an antipolar o-Hf0.5Zr0.5O2 (010) film (Pbca, freestanding, 4 cation layers thick) (indices based on a 10.0 × 5.2 × 5.1 Å unit cell, layered Hf/Zr ordering, bare surfaces) was studied in r2SCAN+rVV10 (remark: not checked against measurements), where its mean bond length of surface oxygen with 2 cation neighbours equals 1.96 Å, its avg. Bader charge of surface O (CN = 2) equals -1.21 e, its mean bond length of surface oxygen with 3 cation neighbours equals 2.09 Å, its avg. Bader charge of surface O (CN = 3) equals -1.33 e, its mean bond length of surface oxygen with 4 cation neighbours equals 2.25 Å and its avg. Bader charge of surface O (CN = 4) equals -1.38 e.

Within r2SCAN+rVV10, an isolated slab with 6 metal-atom layers built from bulk ferroelectric Pca21 HfO2 in the (100) orientation (c as the polar axis, biaxial strain of -1.5%, no adsorbates) (remark: not checked against measurements) is found to have a mean bond length of surface oxygen with 2 cation neighbours of 2.00 Å, an avg. Bader charge of surface O (CN = 2) of -1.26 e, a mean bond length of surface oxygen with 3 cation neighbours of 2.05 Å, an avg. Bader charge of surface O (CN = 3) of -1.29 e, a mean bond length of surface oxygen with 4 cation neighbours of 2.20 Å and an avg. Bader charge of surface O (CN = 4) of -1.33 e.

Within r2SCAN+rVV10, a freestanding (001)-oriented monoclinic ZrO2 (P21/c) thin film with a thickness of 6 cation layers (H2O uptake: 1 per 27 Å² per face) (remark: not checked against measurements) is found to have a mean bond length of surface oxygen with 2 cation neighbours of 1.99 Å, an avg. Bader charge of surface O (CN = 2) of -1.24 e, a mean bond length of surface oxygen with 3 cation neighbours of 2.13 Å, an avg. Bader charge of surface O (CN = 3) of -1.33 e, an avg. M–OH bond length (surface OH, bound to 2 cations) of 2.19 Å and an avg. OH Bader charge (at the surface, bound to 2 cations) of -0.69 e.